Calculated properties

Within HISS, Mg on Hf's site next to Ti on Hf's site in monoclinic HfO2 (space group P21/c) (net spin 1 μB at charge -1 and 0 μB at charge -2) (remark: one charge is never the lowest (negative U); the carrier changes its orbital on the way; the host also self-traps holes; from an extrapolated curve; such barriers missed their lab check, and real ones can be far lower) is found to have a hole capture barrier Eb (classical, CCD, initial charge state q = -2) of 0.00 eV.
Within r²SCAN+rVV10, a wurtzite ZnO(0001) film sandwiched between C-terminated TaC(111) electrodes under short-circuit conditions (tFE = 8 cation layers, B1-TaC strained to the FE lattice, abrupt monodomain model, layer 1 at the interface P points away from) (remark: not checked against measurements) is found to have a polar cation–anion off-centring along the film normal in cation layer 1 of 0.63 Å, a polar cation–anion off-centring along the film normal in cation layer 2 of 0.69 Å, a polar cation–anion off-centring along the film normal in cation layer 3 of 0.67 Å, a polar cation–anion off-centring along the film normal in cation layer 4 of 0.67 Å, a polar cation–anion off-centring along the film normal in cation layer 5 of 0.66 Å and a polar cation–anion off-centring along the film normal in cation layer 6 of 0.66 Å.
Within optB86b-vdW on r²SCAN geometries, an iron dopant on a tungsten site in cubic WN (space group Pm-3m) (remark: not checked against measurements) is found to have a solution energy of Fe relative to bulk Fe and bulk W of 1.70 eV.
Within PBEsol + non-self-consistent spin-orbit coupling on rescaled r²SCAN geometries, a free-standing 1.66 nm thick (101) film of IrSi (space group Pnma) (24 atomic layers, both faces Ir-terminated and cut 0.21 Å above the next Si layer, 300 K, current along [010]) (remark: not checked against measurements; functionals differ widely on its moments) is found to have a G_ball/W of 13.9 G₀/nm, a ballistic electrical conductance divided by cross-section area of 0.651 ×10¹⁵ S/m², a Sharvin conductance per unit area relative to the bulk value of 0.957 and a relative conductivity σ/σ_bulk (constant-τ approximation, same τ for both) of 0.689.
Within r²SCAN with semicore states, an O atom (bonded to 2 Ga and 1 Zn at 1.84 to 2.01 Å) in a-In–Ga–Zn–O with cation ratio In:Ga:Zn = 1:3:6 (defect-free, melt-quenched sample 8) (remark: such values missed their lab check; a learned potential made the glass) is found to have a nuclear quadrupole coupling constant C_Q of ¹⁷O of 5.16 MHz.
Within r2SCAN, the nearest metal to an H on metal at an O vacancy holding two H (charge +2) in a-In–Ga–Zn–O with cation ratio In:Ga:Zn = 2:1:3 (remark: such values missed their lab check, which had only other elements; a learned potential made the glass; some sites include a lasting rearrangement of the glass) is found to have a mean absolute nuclear quadrupole coupling constant C_Q of indium-115 across 4 sites where that atom is indium of 299 MHz, a minimum magnitude of the ¹¹⁵In quadrupolar coupling constant C_Q over 4 In sites of 200 MHz, a maximum magnitude of the ¹¹⁵In quadrupolar coupling constant C_Q over 4 In sites of 447 MHz and a 1σ spread in the magnitude of C_Q(¹¹⁵In) across 4 In sites of 105 MHz.
Li interstitial at the perfect 1/3⟨11-20⟩(0001) screw dislocation in hexagonal AlN (space group P63mc) (Burgers vector 1/3⟨11-20⟩, line along ⟨11-20⟩, core structure: shuffle set, in the middle of a six-membered ring, one defect per 12.4 Å of line) was studied in r2SCAN (remark: this method missed its lab check in Si), where its segregation energy to the dislocation for charge state +1, sign chosen so that positive means attraction equals 0.24 eV.
interstitial gallium near the interface between amorphous HfO2 and the underlying amorphous InGaZn4O7 (distance to interface 2 = 0.1 Å, in a-HfO2, CN(O) = 5 at q = +3, CN(O) = 5 at q = +1) was studied in HSE06 (remark: one site in one model; this method missed its lab check), where its Fermi contact coupling of 69Ga at the atom carrying the most spin, charge state +2 equals 2947.4 MHz.
Within G0W0@ωB97X-D3(BJ)//ωB97X-D3(BJ), gaseous Mg(NH2)(OiPr) (name: amido(isopropoxo)magnesium) (remark: not checked against measurements) is found to have a binding energy of the occupied level numbered 14 from the HOMO, degenerate sets counted once of 25.1 eV and a binding energy of the occupied level numbered 15 from the HOMO, degenerate sets counted once of 29.4 eV.
Within rev-vdW-DF2//r²SCAN+rVV10, the reaction O-H* + O-Ti(C5H5)(NMe2)2* → (O)2Ti(C5H5)(NMe2)* + HNMe2 (later ligand exchange; following O-H* + TiCp(NMe2)3 → O-Ti(C5H5)(NMe2)2* + HNMe2; the grafted Ti is bonded to one O of the surface) on amorphous SiO2 with 4.1 OH per nm² (1.45 nm² cell) (remark: not checked against measurements; one patch of a glass that a learned potential made) is found to have an E(separated products) − E(initial state) of 0.12 eV, a ΔE (reaction, separated products, best site found) of 0.02 eV, an energy of reaction to the adsorbed products, without desorption of -0.33 eV and a volatile by-product desorption energy of 0.45 eV.
an adsorbed F atom on an isolated WSe2 monolayer (2H polytype) with both in-plane lattice constants expanded by 4% was studied in r²SCAN+rVV10 + spin-orbit coupling (remark: such values missed their lab check), where its (0/1-) defect level above the top of the valence band equals 0.46 eV, its (0/1-) defect level below the bottom of the conduction band equals 0.50 eV and its charge-state transition energy E(0/-1) on the absolute vacuum scale equals -4.80 eV.
the formation of Mo(acac)* and acac* from Mo(acac)2* on Mo(111) (acac: acetylacetonate) was studied in harmonic transition-state theory on RPBE//rev-vdW-DF2 (remark: an earlier saddle may be higher), where its 200 °C forward rate constant, log10(k/s⁻¹) equals 9.1, its 300 °C forward rate constant, log10(k/s⁻¹) equals 9.8, its 400 °C forward rate constant, log10(k/s⁻¹) equals 10.2 and its common logarithm of the rate constant of the back reaction in s⁻¹ per site, at 300 °C and unit coverages equals 8.1.
Within r2SCAN, an In atom (bonded to 6 O; to 5 O without the defect; 3.93 Å from the defect) at an O vacancy with one H 2.7 Å away (charge -1; as H on metal; the missing O was bonded to 1 In, 1 Ga and 1 Zn; the metals nearest to the vacant site are Zn at 1.8 Å, In at 1.8 Å, In at 2.8 Å, In at 2.9 Å and Ga at 3.1 Å) in a-In–Ga–Zn–O with cation ratio In:Ga:Zn = 4:2:3 (remark: not checked against measurements; a learned potential made the glass; metals trap two of the electrons, and in HSE06 such forms are almost never as stable as charge +1; without the cell's charged background, about 0.2 eV higher per unit of positive charge; with the core hole its sign may differ) is found to have a ΔEB(In 1s, initial state) with respect to the pristine-film In average of -0.55 eV and an initial-state contribution to the In 1s binding energy shift, referenced to the same atom with no defect present of -0.53 eV.
single-layer GaS covered by an antiparallel MgCl2 monolayer in the AbbA BaC arrangement (bottom-up stacking notation, uppercase anions, strained into a commensurate 1×1 cell) was studied in rev-vdW-DF2 with spin-orbit coupling (remark: not checked against measurements), where its valence band edge vs. the vacuum level above the top surface (at 0.25 of the way along Γ→K) equals -6.305 eV, its layer 1 character of the valence-band maximum (bottom layer = 1) equals 97 %, its layer 2 character of the valence-band maximum (bottom layer = 1) equals 3 %, its Γ-valley conduction band edge Ec relative to the vacuum level on the upper side equals -3.912 eV, its layer-projected weight of the conduction band minimum (CBM) on layer 1 from the bottom equals 98 % and its layer-projected weight of the conduction band minimum (CBM) on layer 2 from the bottom equals 2 %.
the dissociation of adsorbed CHCHCHCHC into adsorbed CHCHC and C2H2 on Si-terminated ZrSi2(021) (lattice parameters c < a < b) was studied in r²SCAN+rVV10//rev-vdW-DF2 (remark: not checked against measurements), where its energy change of the surface reaction, each species adsorbed on its own equals -0.60 eV.
Within HSE06, a vacancy of Ga next to interstitial H in zinc-blende GaP (space group F-43m) (charge -1, spin 1/2, about Cs symmetry, nucleus: Ga with 4 P at 2.34 to 2.39 Å, 5.83 Å from the atom with the most spin, mean of 2 alike) is found to have a spin-up minus spin-down electron count in the atom's Voronoi cell of 0.013 electrons, a site-projected net spin of s character (PAW sphere) of 0.002 electrons, a l = 1 component of the spin population in the atom's PAW sphere of 0.009 electrons and a Nd↑ − Nd↓ in the atom's PAW sphere of 0.002 electrons.